Q: What does rev-vdW-DF2//r2SCAN+rVV10 give for the reaction HfCp(OMe)3 → Hf(OMe)3* + C5H5* (HfCp(OMe)3 = (cyclopentadienyl)trimethoxohafnium) on Cu (111), bare (0.88 nm² periodic slab model) (remark: r2SCAN+rVV10 missed its lab check on barriers; crowded by its periodic images)?
A: The Ea from the adsorbed state is 0.79 eV and the ΔE‡ relative to the separated reactants is -0.03 eV.

Task: estimate the rev-vdW-DF2//r2SCAN+rVV10 result for the reaction O-H* + SiH2(NEt2)2 → O-SiH(NEt2)2* + H2 (first ligand exchange) on OH-terminated amorphous SiO2 (4.1 OH nm⁻²) (computational cell spanning 1.45 nm^2) (remark: r2SCAN+rVV10 missed its lab check on barriers; one patch of a glass that a learned potential made).
Answer: Ea (from the adsorbed state) 1.37 eV, saddle-point energy relative to the reactant asymptote 0.18 eV, E(TS) − E(adsorbed products) 2.17 eV and largest energy rise from any state to any later state along the reaction coordinate, including product desorption 1.37 eV

Q: What does HSE06-D3(BJ)//r2SCAN+rVV10 give for the reaction CH3* + H* → CH4(g) (recombinative desorption) at neighbouring atoms of two dimers in one row (Si-CH3 and Ge-H) on Si(001)-(2×1), bare except at the reaction site (2.36 nm² simulation cell) (remark: r2SCAN+rVV10 missed its lab check on barriers)?
A: The activation energy is 2.59 eV and the reverse activation barrier measured from the adsorbed final state is 1.59 eV.

Task: estimate the HSE06-D3(BJ)//r2SCAN+rVV10 result for the ligand transfer F* + Hhfac → hfac* + HF, which hands hfac to a top La atom (originally bonded to 9 F) on LaF3(0001) (1.33 nm² cell) (remark: r2SCAN+rVV10 missed its lab check on barriers; the barrier may be largely the molecule's release from another site; the saddle may be that of another motion).
Answer: intrinsic activation energy (relative to the adsorbed reactant) 0.78 eV, saddle-point energy relative to the separated reactants -0.29 eV and reverse reaction barrier with the products still adsorbed 0.02 eV

Task: estimate the r2SCAN+rVV10 result for the etch step (*Si)2SiF2 + HCl(g) → (*Si)SiClF2 + *SiH (HCl breaking the Si-Si back bond; once the site has reacted with 1 HF) on Si(111), with one H on each top Si atom (1.15 nm² cell) (remark: this method missed its lab check on barriers).
Answer: intrinsic activation energy (relative to the adsorbed reactant) 1.39 eV, saddle-point energy relative to the separated reactants 1.18 eV and backward reaction barrier 1.86 eV

Task: estimate the HSE06-D3(BJ)//r2SCAN+rVV10 result for the reaction N-H* + Ta(NtBu)(NEt2)3 → N-Ta(NtBu)(NEt2)2* + HNEt2 (first ligand exchange) on β-Si3N4(0001) with 6.0 surface NH2 and 6.0 surface NH species per square nanometre (1.50 nm² simulation cell) (remark: r2SCAN+rVV10 missed its lab check on barriers).
Answer: activation barrier from the adsorbed state 1.41 eV, ΔETS with reactants at infinite separation as reference 0.35 eV and reverse activation barrier measured from the adsorbed final state 0.59 eV

Task: estimate the ωB97M-V//r2SCAN+rVV10 result for the reaction C3H8(g) → CH(CH3)2* + H* (dissociative adsorption; CH(CH3)2 goes to the Si atom and H to the C atom) at two bonded surface atoms (bare Si and bare C) on otherwise H-covered 4H-SiC(11-20) (1.07 nm² simulation cell) (remark: r2SCAN+rVV10 missed its lab check on barriers; a lower path may exist).
Answer: activation barrier from the adsorbed state 1.51 eV, ΔETS with reactants at infinite separation as reference 1.01 eV, backward reaction barrier 3.57 eV and overall barrier height, largest energy difference between any state and a later, higher one 1.51 eV

Task: estimate the optB88-vdW//r2SCAN+rVV10 result for the reaction Et2S → C4H9S* + H* (by C-H scission, with the H going to the surface's N; Et2S = diethyl sulfide) on clean (100)-oriented TiN surface (1.16 nm² periodic slab model) (remark: r2SCAN+rVV10 missed its lab check on barriers).
Answer: Ea from the adsorbed state 1.31 eV and ΔE‡ relative to the separated reactants 0.25 eV

Q: What does ωB97M-V//r2SCAN+rVV10 give for the reaction AsH3(g) + H* → AsH2* + H2(g) (exchange with a surface group; the molecule's H atom bonds to the surface group's H atom, and the rest of the molecule stays on the surface) at a surface P atom on H-terminated InP(001)-(2×2) (one H per dimer, 1.39 nm² cell) (remark: not checked against measurements)?
A: The activation barrier from the adsorbed state is 2.12 eV, the ΔETS with reactants at infinite separation as reference is 1.72 eV, the reverse activation barrier measured from the adsorbed final state is 1.27 eV and the overall barrier height, largest energy difference between any state and a later, higher one, counting desorption is 2.12 eV.

Q: What does optB88-vdW//r2SCAN+rVV10 give for the reaction [C2H3O2]* + Hf(NEtMe)4 → NEtMe* + [C2H3O2]Hf(NEtMe)3* (Hf(NEtMe)4 = tetrakis(ethylmethylamido)hafnium) at a full inhibitor layer of acetic acid (bound by AcOH + OH* → C2H3O2* + H2O; 6.7 per nm²), less one molecule per cell, on amorphous HfO2 surface with an OH density of 6.7 nm⁻² (1.19 nm² periodic slab model) (remark: not checked against measurements; an unconfirmed saddle; crowded by its periodic images; one patch of a glass that a learned potential made)?
A: The Ea from the adsorbed state is 1.85 eV.

Q: What does r2SCAN+rVV10 give for the reaction Si-N + NH3 → Si-NH2 + H-N of one molecule with one Si-N bond in Si44N62H26 model of a-SiN:H with 20% hydrogen content (at one 1.79 Å bond picked for a low transition state and for a low product, with the attacked Si bonded to 1 H and 3 N, and the leaving N to 1 H and 2 Si at angles of 109° and 136° to the bond) (remark: barely checked against measurements; the glass is a bond-switching model; probably about 0.2 eV too low, to judge by coupled cluster on molecules)?
A: The E_act with respect to the molecule's most favorable state next to the bond is 0.67 eV.

Q: What does r2SCAN+rVV10 give for the etch step *AlCl + *Cl → AlCl2(g) (the Al is an adatom, and takes Cl from the terrace) on RuAl(110) at a terrace Cl density of 6.0 per nm² (in-plane supercell area: 1.00 nm2) (remark: not checked against measurements; its electronic state is in doubt; r2SCAN+rVV10's magnetism here may be an artefact)?
A: The activation energy is 0.29 eV and the reverse reaction barrier with the products still adsorbed is 0.10 eV.

Task: estimate the ωB97M-V//r2SCAN+rVV10 result for the ligand transfer F* + Hacac → acac* + HF, which hands acac to a top Al atom (originally bonded to 2 O and 2 F) on fluorinated α-Al2O3(0001), with 10.2 F per nm² (1.37 nm² cell) (remark: r2SCAN+rVV10 missed its lab check on barriers; the starting site has a lower form).
Answer: intrinsic activation energy (relative to the adsorbed reactant) 0.80 eV, saddle-point energy relative to the separated reactants -1.12 eV and reverse reaction barrier with the products still adsorbed 0.68 eV